r²SCAN on HSE06 geometries gives La on Hf's site next to interstitial H in HfO2 (space group Pca21) (charge +1, spin 1/2, about C1 symmetry, nucleus: H with 1 O at 0.97 Å, 2 Hf at 2.40 to 2.43 Å and 1 La at 2.87 Å, part of the defect, 3.94 Å from the atom with the most spin) (remark: a lower, rearranged state exists; the electron may be partly the host's own) an isotropic ¹H hyperfine coupling a of -0.31 MHz, an axial ¹H hyperfine coupling b (A∥ = a + 2b) of 0.83 MHz and a net spin on the atom (in its Voronoi cell) of 0.000 electrons.
r²SCAN on HSE06 geometries predicts that the W_Hf-Oᵢ associate in ordered Hf₀.₅Zr₀.₅O₂ (space group #7) (polar orthorhombic phase, Hf and Zr in alternate (001) planes, charge -1, spin 1/2, about C1 symmetry, nucleus: Zr with 7 O at 2.05 to 2.28 Å, 3.48 Å from the atom with the most spin) (remark: not checked against measurements) has a quadrupole coupling eQVzz/h of ⁹¹Zr of -34.2 MHz.
r²SCAN+rVV10 + harmonic transition-state theory on rescaled r²SCAN geometries and vibrations predicts that interstitial B (Bᵢ) diffusion in NiSi (space group #62) (in the slowest direction, along [001]) (remark: not checked against measurements; the barrier for three-dimensional diffusion is at rougher settings; one hop wasn't confirmed by a DFT saddle, so a barrier may be higher; most of the impurity would be trapped at vacancies, so a measured diffusivity would be lower) has a log10 of the diffusivity in m²/s (100 °C) of -21.3, a log10 of the diffusivity in m²/s (400 °C) of -14.6, a log10 of the diffusivity in m²/s (800 °C) of -11.5, an activation energy of diffusion (Arrhenius slope at 400 °C) of 1.11 eV and a log10 of the diffusion prefactor D0 in m²/s (400 °C) of -6.2.
RPBE at r²SCAN's lattice predicts that the O_P-O_P associate in zinc-blende GaP (space group #216) (charge -2, C1 symmetry, local vibrational mode: the 3rd highest of 5, shared by the defect's O and O) (remark: the cell may be too small) has a harmonic wavenumber (64-site cell, one k-point) of 443 cm-1.
PBEsol ΔSCF on r²SCAN geometries predicts that a Ta atom (bonded to 1 H at 1.88 Å, 1 O at 2.06 Å and 5 N at 2.11 to 2.40 Å; bonded to the added H; 0.4 Å outside the electrode's outer plane) at H on O's site (1.9 Å into the amorphous HfO2 from the electrode's outer plane) in a stack of sandwich of non-crystalline HfO₂ between TaN(001) slabs (oxygen content raised by 4.8 atoms per nm²) (remark: atoms' shifts narrowly missed their lab check; one small model of the interface; the stack has a lower, rebuilt form; includes a wider rearrangement of the stack; atoms move off their sites) has a core-level Ta 4f binding-energy shift (relative to the same atom without the defect) of -0.48 eV, an initial-state part of the Ta 4f shift (relative to the same atom without the defect) of -0.48 eV and a final-state (screening) part of the Ta 4f shift (relative to the same atom without the defect) of 0.00 eV.
r²SCAN predicts that missing O atom with 2 H atoms added, near the boundary of amorphous Al₂O₃ on amorphous SiO₂ (1.7 Å into the amorphous SiO2 from interface 1) (remark: one site in one model; not checked against measurements) has a binding energy (positive if bound) relative to 2 free H atoms (charge +2 before and after) of 6.02 eV, a binding energy (positive if bound) relative to 2 free H atoms (charge +1 before and after) of 3.61 eV, a binding energy (positive if bound) relative to 2 free H atoms (charge 0 before and after) of 4.04 eV, a binding energy (positive if bound) relative to 2 free H atoms (Fermi level at mid-gap of amorphous Al2O3) of 5.24 eV and a binding energy (positive if bound) relative to 2 free H atoms (Fermi level at the CBM of amorphous Al2O3) of 4.04 eV.
r²SCAN-D4/SMD//B3LYP-D4 predicts that the aqueous oxidation of the Si-Ge bond of Si(OH)2F-GeH3 (a cluster model of SiGe) by H2O2 (3 further explicit waters, etchant at 1 mol/L, multistep oxidation) (remark: this method missed its lab check; the change with temperature is unreliable; ωB97M-V's barriers for Ge and SiGe are far above those from measured etch rates) has a log10 of the Eyring rate per bond in s⁻¹ (80 °C, 1 mol/L of etchant) of 5.2.
binary-encounter-Bethe (BEB) theory on G0W0 levels//ωB97X-D3(BJ) predicts that gaseous PHF2 (name: difluorophosphine) (remark: not checked against measurements) has an electron-impact ionization rate coefficient (Maxwellian electrons, kT = 2 eV) of 6.3e-17 m³/s, an electron-impact ionization rate coefficient (Maxwellian electrons, kT = 3 eV) of 6e-16 m³/s, an electron-impact ionization rate coefficient (Maxwellian electrons, kT = 5 eV) of 4.7e-15 m³/s and an electron-impact ionization rate coefficient (Maxwellian electrons, kT = 10 eV) of 2.9e-14 m³/s.
optB88-vdW//rev-vdW-DF2 predicts that cyclo[CH₂CH₂CH₂CH₂CH₂CH₂CH₂CH₂]* → cyclo[CH₂CH₂CH₂CH₂CH₂CH₂CH₂CH]* + H* on Rh(100) (remark: the same calculation in rev-vdW-DF2 missed its lab check) has an activation barrier from the adsorbed reactant of 0.56 eV and an energy of the transition state relative to the gas-phase reactant of -0.43 eV.
HISS gives the As_N-Nᵢ associate in α-GaN (net spin 1 μB at charge +2 and 0 μB at charge +1) (remark: it has rearranged away from the named sites; one charge is never the lowest (negative U); the pair isn't bound at some charges; such barriers missed their lab check, and real ones can be far lower) a classical capture barrier from the configuration-coordinate curves (electron capture at charge +2) of 1.33 eV, a Marcus capture barrier (electron capture at charge +2) of 1.42 eV and a Marcus capture barrier (hole capture at charge +1) of 0.22 eV.
RPBE on r²SCAN geometries predicts that Ir_N in NbN (space group #187) (rich limits set by the pure elements or spontaneous vacancies, ignoring other compounds) (remark: not checked against measurements) has a solution energy (Nb-rich, Ir from bulk Ir) of 6.61 eV and a solution energy (N-rich, Ir from bulk Ir) of 8.52 eV.
PBEsol predicts that a single Pt adatom on Pt(111) with a quarter monolayer of Cl (remark: the adatom is metastable, as it's lower once it enters or rearranges the surface; the clean slab's structure differs between functionals; the added element's arrangement is assumed) has a distance to the nearest Cl atom (at its lowest site) of 2.24 Å, a height above the clean surface's outermost atom (at its lowest site) of 0.41 Å, a Bader charge (at its lowest site) of 0.25 e and a magnitude of its Hirshfeld spin moment (at its lowest site) of 0.00 μB.
optB88-vdW//rev-vdW-DF2 predicts that adsorbed SiH₂Cl₂ on the silicon-terminated (101̄2) surface of TaSi₂ already bearing 3.9 N(CH₃)₂ per square nanometer (1.53 nm² cell) (remark: the same calculation in rev-vdW-DF2 missed its lab check on clean surfaces; an adsorbed state may be short-lived; it may split as it lands) has an adsorption energy (negative if bound) of -0.48 eV.
r²SCAN gives cleavage through a sheet of Zr on Mo sites in the (001) plane of MoSi2 (space group I4/mmm) (C11b structure, 2.44 Zr per nm² or 1 per 4 primitive cells of the plane, neutral cell, cut between atomic planes 1.33 Å apart, with Si outermost on both sides, with Zr in the crystal before cleaving) a Bader charge of Zr of 1.22 e, a shortest Zr-Si distance of 2.675 Å and an expansion normal to the sheet of 0.12 Å.
HSE06 gives Irᵢ in sapphire (Al₂O₃) (charge +2, spin 1/2, about Ci symmetry, nucleus: Al with 6 O at 1.81 to 2.09 Å, 2.87 Å from the atom with the most spin, mean of 2 alike) (remark: the isotropic part lacks core polarization) an isotropic ²⁷Al hyperfine coupling a of -3.03 MHz and an axial ²⁷Al hyperfine coupling b (A∥ = a + 2b) of 0.66 MHz.
r²SCAN+rVV10 predicts that the antipolar Pbca phase of HfO₂ with La substituted on 6.25% of the cation sites and 1.56% of the O sites vacant for charge compensation (clamped to the polar phase's (111) plane at -3% biaxial strain, in its own lowest orientation, one quasi-random Hf30La2O63 cell) has a mean Bader charge of La of 2.11 e, a mean Bader charge of Hf of 2.71 e and a mean Bader charge of O of -1.36 e.
r²SCAN on HSE06 geometries predicts that the Be_C-O_C associate in C (space group #227) (charge -1, spin 1/2, about Cs symmetry, nucleus: C with 4 C at 1.49 to 1.55 Å, 1.49 Å from the atom with the most spin) (remark: in a test radical the isotropic part was over 25% off the all-electron value) has an isotropic ¹³C hyperfine coupling a of -27.8 MHz and an axial ¹³C hyperfine coupling b (A∥ = a + 2b) of 1.00 MHz.
r²SCAN on r²SCAN+rVV10 geometries predicts that the reaction Ga-O + H2O → Ga-OH + H-O of one molecule with one Ga-O bond in InGaZnO₄ in non-crystalline form (at one 1.91 Å bond picked for a low transition state, with the attacked Ga bonded to 5 O, and the leaving O to 2 Ga and 1 In at angles of 104° and 105° to the bond) (remark: barely checked against measurements; a learned potential made the glass; other bonds change too; probably about 0.2 eV too low, to judge by coupled cluster on molecules; the search is unsure in glasses with a metal; a higher saddle may lie on the way) has a transition-state energy (relative to the free gas and the empty glass) of -0.06 eV.
PBE0-D3(BJ) on r²SCAN+rVV10 geometries gives the reaction Si-CH3 + H2S → Si-SH + CH4 of one molecule with one Si-CH3 bond in organosilicate glass (SiCOH) with one methyl group to each Si (modelled as Si22C22O33H66) (at one 1.84 Å bond picked for a low transition state, with the attacked Si bonded to 3 O and 1 C, and the leaving C to 3 H and 1 Si at angles of 111°, 111° and 112° to the bond) (remark: not checked against measurements; the glass is a bond-switching model) an energy of the molecule beside the bond before it reacts (relative to the free gas and the empty glass) of -0.46 eV.
PBEsol ΔSCF on r²SCAN+rVV10 geometries predicts that a C atom (bonded to 3 H and Si; one of 3 alike) of intact adsorbed SiHMe3 on bare β-Si3N4(0001) (coverage 0.67 per nm²) (remark: not checked against measurements; the surface is metastable, as it has a lower form; at best metastable, as a reacted form is lower) has a core-level C 1s binding-energy shift (relative to C bonded to 3 H and Si in gaseous SiHMe3) of 0.13 eV.
r²SCAN predicts that an O atom (neighbours Ga at 1.84 Å (which has 4 O), In at 2.11 Å (3 O), In at 2.13 Å (5 O); 1.97 Å from the defect) at an O vacancy with one H 3.4 Å away (charge -1; as H on metal; the missing O was bonded to 3 In and 1 Ga; the metals nearest to the vacant site are In at 1.5 Å, In at 2.0 Å, Ga at 2.2 Å, In at 3.3 Å and Ga at 3.6 Å) in amorphous indium gallium oxide with an atomic In:Ga ratio of 1:1 (remark: not checked against measurements; a learned potential made the glass; metals trap two of the electrons, and in HSE06 such forms are almost never as stable as charge +1; without the cell's charged background, about 0.2 eV higher per unit of positive charge; with the core hole its sign may differ) has an initial-state O 1s binding-energy shift (relative to its element's mean in the defect-free film) of -0.03 eV and an initial-state O 1s binding-energy shift (relative to the same atom without the defect) of -0.78 eV.
rev-vdW-DF2 predicts that an ordered monolayer of the phosphonic acid C12H27O3P (R-PO(OH)2 → RPO3* + H2, R = dodecyl) on clean iridium (111) surface (4.49 molecules per nm², 2 per cell) (remark: not checked against measurements; a thicker slab probably binds a little more strongly) has a reaction energy per molecule (from the uncoated surface and the gas, negative if favourable) of -1.85 eV and a reaction energy per area (from the uncoated surface and the gas, negative if favourable) of -8.3 eV/nm².
r²SCAN+rVV10//rev-vdW-DF2 predicts that the reaction Mo(PhMe)2* + O* → Mo(PhMe)* + cyclo[C(CH3)(O)CHCHCHCHCH]* on Mo(110) precovered with 9.1 O per nm² (1.75 nm² cell) (remark: the same calculation in rev-vdW-DF2 missed its lab check on clean surfaces' barriers; includes a transfer of charge that depends on the cell, and is probably overstated; the path may rise further; only an estimate, as no saddle converged) has an activation barrier from the separately adsorbed reactants of 2.46 eV.
r²SCAN ΔSCF on r²SCAN+rVV10 geometries predicts that a surface O atom (bonded to Si, and to Ge of the adsorbate; level with the adsorbate-free surface's top heavy atom; one of 2 alike) beside the adsorbed product of the step O-H* + O-GeCl3* → (O)2GeCl2* + HCl (earlier: GeCl4 binds at O-H and loses Cl as HCl) on a-SiO₂ (4.1 OH/nm²) (coverage 0.69 per nm²) (remark: its lab check passed, but had no case like this; one small patch, and a learned potential made the glass; the surface is metastable, as it has a lower form; the product may have lower forms) has a core-level O 1s binding energy (from the vacuum level of the adsorbate-free surface, calibrated to one measured line) of 538.09 eV, a core-level O 1s binding-energy shift (relative to the substrate's own line) of -0.12 eV, an initial-state part of the O 1s shift (relative to the substrate's own line) of 0.11 eV and a final-state (screening) part of the O 1s shift (relative to the substrate's own line) of -0.23 eV.